{"compound": "ZrTaSi2", "space_group": "P4/mmm", "method": "DFT (PBE)", "density of states within about 0.2 eV of the Fermi level [states/eV per atom]": 0.534, "mean Fermi velocity [10⁵ m/s]": 4.490}